Computed values

* ordered Ge1.5Si1.5N4 (#146), C_N (next to 1 Ge and 2 Si), x_C = 6.25%: PBE net spin moment of the cell 1 μB, largest spin moment on one atom 0.718 μB
* cubic zinc telluride, neutral H_i, 32 atoms per supercell: PBEsol (remark: doubtful) net spin moment of the cell 0.291 μB, largest spin moment on one atom 0.025 μB
* ordered AlSb0.5P0.5 (#115), neutral Al_Sb, 32 atoms per supercell: PBE (remark: doubtful: the moment doesn't fit the electron count, so bands are partly filled on this k-mesh) net spin moment of the cell 1.554 μB, largest spin moment on one atom 0.112 μB
* Mo3NbSe5Te3 (#156), As_Se (site 4 of 5), x_As = 20%: LDA net spin moment of the cell 0.001 μB, largest spin moment on one atom 0.001 μB
* TiO2 (P6222), Er substituting for Ti, 1 in 9: r²SCAN net spin moment of the cell 4 μB, largest spin moment on one atom 3.250 μB
* magnesium zinc oxide MgZn2O3 (#186), neutral V_Mg, 36 atoms per supercell: BLYP+D3 net spin moment of the cell 1.946 μB, largest spin moment on one atom 0.377 μB
* ordered Cs0.5Rb0.5O3Cl (#160), neutral V_Cl (site 1 of 2), 30 atoms per supercell: PBE net spin moment of the cell 1.002 μB, largest spin moment on one atom 0.334 μB
* hafnium zirconium selenide Hf2ZrSe6 (#164), neutral V_Se (site 1 of 3), 36 atoms per supercell: PBE+D3(BJ) (remark: doubtful: the moment doesn't fit the electron count, so bands are partly filled on this k-mesh) net spin moment of the cell 1.655 μB, largest spin moment on one atom 0.226 μB
* SnNbS4 (P3m1), Cr substituting for Nb, 1 in 4: HSE06 net spin moment of the cell 3 μB, largest spin moment on one atom 3.045 μB
* ordered Hf0.75Zr0.25O2 (#25), neutral V_Hf (site 1 of 2), 24 atoms per supercell: PBEsol net spin moment of the cell 4 μB, largest spin moment on one atom 0.607 μB
* 2H-molybdenum(IV) selenide, Nb_Mo, 25% Nb-doped, under +3% (0001) epitaxial strain: revPBE (remark: doubtful) net spin moment of the cell 0.198 μB, largest spin moment on one atom 0.115 μB
* zinc-blende gallium monophosphide (#216), neutral V_Ga, 32 atoms per supercell: PBE+D3(BJ) (remark: doubtful: the moment doesn't fit the electron count, so bands are partly filled on this k-mesh) net spin moment of the cell 1.889 μB, largest spin moment on one atom 0.154 μB